Computed values

scheelite-type NaO4I, (001) face, film 14.7 angstroms in thickness by PET-MAD-S 1.6 (machine-learned potential) => E_surf 0.26 J/m^2
Si2CGe [#122], (110) face, film 5.3 angstroms in thickness by DFT (PBEsol) => E_surf 1.48 J/m^2
Ti2CN [#166], (10-10) face, film 4.3 angstroms in thickness by DFT (PBE) (remark: doubtful: it includes the strain energy of another functional's geometry) => E_surf 3.28 J/m^2
NaAlGe [#129], (100) face, film 6.2 angstroms in thickness by DFT (PBEsol) => E_surf 0.69 J/m^2
Ta2V3Si [P63/mmc], (10-10) surface, 4.3 Å film by PET-MAD-S 1.6 (machine-learned potential) => E_surf 3.11 J/m^2
NiSi2P3 [#44], (010) face, film 11.1 angstroms in thickness by optB86b-vdW (remark: doubtful: it includes the strain energy of another functional's geometry) => E_surf 1.04 J/m^2
matlockite PbFCl, (100) face, film 4.1 angstroms in thickness by revPBE (remark: doubtful: it includes the strain energy of another functional's geometry) => E_surf 0.01 J/m^2
GaAl2Sb3 [P3m1], (11-20) surface, 8.8 Å film by PET-OMAD-S (machine-learned potential) => E_surf 0.57 J/m^2
AuIn4 [#68], (110) face, film 11.1 angstroms in thickness by DFT (PBEsol) => E_surf 0.61 J/m^2
YTiGe [#129], (100) face, film 6.0 angstroms in thickness by PET-OMat-S (machine-learned potential) => E_surf 1.49 J/m^2
rhombohedral Ni3S2, (10-11) face, film 8.1 angstroms in thickness by r²SCAN+rVV10 (remark: doubtful: it includes the strain energy of another functional's geometry) => E_surf 1.05 J/m^2
chalcopyrite LiInTe2 [#122], (110) face, film 11.5 angstroms in thickness by rev-vdW-DF2 (remark: doubtful: it includes the strain energy of another functional's geometry) => E_surf 0.40 J/m^2
WMo5 [P2/m], (100) surface, 5.4 Å film by EAM (force field) => E_surf 2.82 J/m^2
Ni [#225], (110) face, film 6.1 angstroms in thickness by DFT (PBEsol) => E_surf 2.68 J/m^2 [measured: Ni (Fm-3m): mean surface energy = 2.28 J/m² (crystal-vapor)]
rock-salt TiC, (110) face, film 10.7 angstroms in thickness by MEAM (force field) => E_surf 3.84 J/m^2 [measured: TiC (Fm-3m): mean surface energy = 1.19 J/m² (polycrystal)]
NaCl-type SnTe, (110) face, film 11.3 angstroms in thickness by DFT (PBE) => E_surf 0.32 J/m^2
rock-salt NaCl, (110) face, film 4.0 angstroms in thickness by LAK (remark: doubtful: it includes the strain energy of another functional's geometry) => E_surf 0.40 J/m^2 [measured: NaCl (Fm-3m): surface energy = 0.3 J/m² (in air, splitting)]
L12 AuTi3, (111) face, film 7.0 angstroms in thickness by EAM (force field) => E_surf 1.12 J/m^2
CrSi2-type TaGe2, (0001) face, film 13.5 angstroms in thickness by DFT (PBEsol) => E_surf 2.01 J/m^2
Mn2GaAl [#47], (110) face, film 10.9 angstroms in thickness by PW91 (remark: doubtful: it includes the strain energy of another functional's geometry) => E_surf 1.51 J/m^2
wurtzite BP, (10-10) face, film 5.5 angstroms in thickness by PET-OMAD-S (machine-learned potential) => E_surf 1.69 J/m^2
Al5PAs4 [#44], (100) face, film 8.0 angstroms in thickness by PET-MAD-S 1.6 (machine-learned potential) => E_surf 0.85 J/m^2
TiPdSi2 [Pmn21], (010) surface, 11.4 Å film by r2SCAN meta-GGA (remark: doubtful: it includes the strain energy of another functional's geometry) => E_surf 0.81 J/m^2
GaAlN2 [#156], (11-20) face, film 6.3 angstroms in thickness by DFT-LDA (remark: doubtful: it includes the strain energy of another functional's geometry) => E_surf 2.33 J/m^2